DFT results

crystal  system  functional  remark  result
bare W(110)  reaction HfCp(NMe2)3 → C11H22HfN3* + H* (by C-H scission; HfCp(NMe2)3 = (cyclopentadienyl)tris(dimethylamido)hafnium) at a full inhibitor layer of bis(dimethylamino)dimethylsilane (bound by SiMe2(NMe2)2 → SiC4H12N* + C2H6N*; 1.3 per nm²), 1.48 nm² cell, gas at 10 Pa  transition-state theory on r2SCAN+rVV10  not checked against measurements; the inhibitors move aside, over an unknown barrier; with estimated vibrations  activation energy for reaction out of the adsorbed state from the Arrhenius equation at 250 °C 1.25 eV; log10 of the pre-exponential factor for the reaction from the adsorbed state in s⁻¹ at 250 °C 8.2; log k (base 10, k in s⁻¹) for the surface reaction from the adsorbed state at 250 °C -3.8; log kb (base 10, backward reaction, s⁻¹) at 250 °C 2.6; log10 of the reaction probability at 250 °C -16.7
amorphous Si3N4 with 4.3 NH2 and 4.3 NH per 100 Å² of surface  reaction N-H* + Hf(NMe2)4 → N-Hf(NMe2)3* + HNMe2 (Hf(NMe2)4 = tetrakis(dimethylamido)hafnium) at a full inhibitor layer of trichloro(propyl)silane (bound by Si(nPr)Cl3 + H* → SiC3H7Cl2* + HCl; 2.6 per nm²), less one molecule per cell,, lateral cell area 1.16 nm², under 10 Pa of gas  transition-state theory on rev-vdW-DF2//r2SCAN+rVV10  not checked against measurements; its edge-sharing tetrahedra may be unusually reactive; one patch of a glass that a learned potential made; the slab has a lower form; with estimated vibrations  activation energy for reaction out of the adsorbed state from the Arrhenius equation at 250 °C 1.33 eV; log k (base 10, k in s⁻¹) for the surface reaction from the adsorbed state at 250 °C -4.4; log kb (base 10, backward reaction, s⁻¹) at 250 °C 10.5; log10 of the reaction probability at 250 °C -19.1
bare (0001) face of ruthenium  reaction APTES → C9H22NO3Si* + H* (by C-H scission; APTES = (3-aminopropyl)triethoxysilane), lateral cell area 1.01 nm², under 10 Pa of gas  transition-state theory on rev-vdW-DF2//r2SCAN+rVV10  this method missed its lab check on sticking probabilities; crowded by its periodic images; with estimated vibrations  activation energy for reaction out of the adsorbed state from the Arrhenius equation at 250 °C 0.36 eV; log k (base 10, k in s⁻¹) for the surface reaction from the adsorbed state at 250 °C 9.2; log kb (base 10, backward reaction, s⁻¹) at 250 °C 2.7; log10 of the reaction probability at 250 °C 0.0
amorphous Al2O3 with 7.2 OH per nm²  reaction [C2H3O2]* + HfCl4 → Cl* + [C2H3O2]HfCl3* at a full inhibitor layer of acetic acid (bound by AcOH + OH* → C2H3O2* + H2O; 5.4 per nm²), 1.11 nm² cell, gas at 10 Pa  transition-state theory on HSE06-D3(BJ)//r2SCAN+rVV10  not checked against measurements; one patch of a glass that a learned potential made; the reference layer relaxed to a lower form; the slab has a lower form; with estimated vibrations  activation energy for reaction out of the adsorbed state from the Arrhenius equation at 250 °C 2.19 eV; log k (base 10, k in s⁻¹) for the surface reaction from the adsorbed state at 250 °C -8.0; log kb (base 10, backward reaction, s⁻¹) at 250 °C 12.6; log10 of the site-normalised forward rate (s⁻¹) at 250 °C, reverse step neglected -8.0
amorphous SiO2 with 4.1 OH per nm²  reaction O-H* + Ru(EtCp)2 → O-Ru(EtCp)* + EtCpH (Ru(EtCp)2 = bis(ethylcyclopentadienyl)ruthenium) at a full inhibitor layer of butanoic acid (bound by nPrCOOH + OH* → C4H7O2* + H2O; 3.4 per nm²), less one molecule per cell,, 1.45 nm² cell, gas at 10 Pa  transition-state theory on r2SCAN+rVV10  not checked against measurements; an unconfirmed saddle; one patch of a glass that a learned potential made; the slab has a lower form; with estimated vibrations  activation energy for reaction out of the adsorbed state from the Arrhenius equation at 250 °C 1.99 eV; log10 of the pre-exponential factor for the reaction from the adsorbed state in s⁻¹ at 250 °C 11.1; log k (base 10, k in s⁻¹) for the surface reaction from the adsorbed state at 250 °C -8.1; log kb (base 10, backward reaction, s⁻¹) at 250 °C 5.9; log10 of the reaction probability at 250 °C -19.7
clean (100)-oriented TiN surface  reaction Si2Cl6 → SiCl3* + SiCl3*, lateral cell area 1.16 nm², under 10 Pa of gas  transition-state theory on r2SCAN+rVV10  this method missed its lab check on sticking probabilities; the adsorbed molecule has a nearly broken bond; with estimated vibrations  activation energy for reaction out of the adsorbed state from the Arrhenius equation at 250 °C 0.64 eV; log10 of the pre-exponential factor for the reaction from the adsorbed state in s⁻¹ at 250 °C 12.8; log k (base 10, k in s⁻¹) for the surface reaction from the adsorbed state at 250 °C 6.7; log10 of the site-normalised forward rate (s⁻¹) at 250 °C, reverse step neglected 4.1
OH-terminated amorphous HfO2 (6.7 OH nm⁻²)  reaction EtI → I* + C2H5* (EtI = iodoethane), lateral cell area 1.19 nm², under 10 Pa of gas  transition-state theory on optB88-vdW//r2SCAN+rVV10  r2SCAN+rVV10 missed its lab check on sticking probabilities; one patch of a glass that a learned potential made; with estimated vibrations  activation energy for reaction out of the adsorbed state from the Arrhenius equation at 250 °C 1.11 eV; log k (base 10, k in s⁻¹) for the surface reaction from the adsorbed state at 250 °C 2.2; log kb (base 10, backward reaction, s⁻¹) at 250 °C -1.4; log10 of the site-normalised forward rate (s⁻¹) at 250 °C, reverse step neglected -2.2
Cu2O(100) with 5.6×10¹⁴ cm⁻² bridging OH (copper native oxide model)  reaction O-H* + HfCl4 → O-HfCl3* + HCl at a full inhibitor layer of acetylacetone (enol) (bound by Hacac + OH* → C5H7O2* + H2O; 2.8 per nm²), less one molecule per cell,, lateral cell area 1.43 nm², under 10 Pa of gas  transition-state theory on rev-vdW-DF2//r2SCAN+rVV10  not checked against measurements; with estimated vibrations  activation energy for reaction out of the adsorbed state from the Arrhenius equation at 250 °C 1.07 eV
bare Cu(111)  reaction [C5H4N]* + Hf(MeCp)2Me(OMe) → Me* + [C5H4N]Hf(MeCp)2(OMe)* (Hf(MeCp)2Me(OMe) = methoxo(methyl)bis(methylcyclopentadienyl)hafnium) at a full inhibitor layer of pyridine (bound by pyridine → C5H4N* + ½ H2; 4.7 per nm²), less one molecule per cell,, 1.48 nm² cell, gas at 10 Pa  transition-state theory on rev-vdW-DF2//r2SCAN+rVV10  not checked against measurements; from a constrained structure, not a true saddle; with estimated vibrations  activation energy for reaction out of the adsorbed state from the Arrhenius equation at 250 °C 2.65 eV; log k (base 10, k in s⁻¹) for the surface reaction from the adsorbed state at 250 °C -12.8; log10 of the reaction probability at 250 °C -24.6
bare (110) face of molybdenum  reaction Ta(NMe2)5 → TaC8H23N4* + C2H6N* + H* (in which further bonds part too; Ta(NMe2)5 = pentakis(dimethylamido)tantalum), lateral cell area 1.12 nm², under 10 Pa of gas  transition-state theory on r2SCAN+rVV10  this method missed its lab check on sticking probabilities; a lower path may exist; other bonds change too; the adsorbed molecule has a nearly broken bond  activation energy for reaction out of the adsorbed state from the Arrhenius equation at 250 °C 0.14 eV; log10 of the pre-exponential factor for the reaction from the adsorbed state in s⁻¹ at 250 °C 13.3; log k (base 10, k in s⁻¹) for the surface reaction from the adsorbed state at 250 °C 12.0